Calculated properties

Within r2SCAN+rVV10, Ag1 As1 In2 Te2 [I-4m2, #119] is found to have a modulus of rigidity of 17 GPa and a Young's modulus of 45 GPa.